Calculated properties

- VWGe4 [C2/m, #12], (100) in-plane biaxial strain of -2.4%: DFT (LDA) DOS within ~0.2 eV of EF 0.371 states/eV per atom
- Ag5Mn2Sb [I4/mmm, #139], at the lattice parameters of Pd5Mn2Sb: r2SCAN+rVV10 DOS within ~0.2 eV of EF 0.406 states/eV per atom, highest spin moment of any atom 4.144 Bohr magnetons